Simulation summary

- FePtCu2 (P4mm): PET-OMat-S (machine-learned potential) E_f -0.06 eV per atom
- NaInSTe (Cc): WC E_f -0.73 eV per atom
- LaLuScAg3 (I4/mmm): PBEsol E_f -0.28 eV per atom
- Mg6SnPbNF (F-43m): revTPSS E_f -0.73 eV per atom
- ScInZr2O4 (Cmmm): HSE06 E_f -2.25 eV per atom
- NaLiMgSe2 (I-4m2): vdW-DF-cx E_f -1.22 eV per atom
- ZnGa2GeN4 (I-42m): PET-OMat-S (machine-learned potential) E_f -0.38 eV per atom
- Ta2VC2 (R-3m): LDA E_f -0.58 eV per atom
- TiAlCu2 (P4/nmm): optPBE-vdW E_f -0.20 eV per atom
- Li2Cu2TiS4 (I-42m): HSE06 E_f -1.14 eV per atom
- Rb2Pd3Se4 (Fmmm): r2SCAN+D3(BJ) E_f -0.81 eV per atom
- TlSeO3F (P21/m): HSE06 E_f -0.96 eV per atom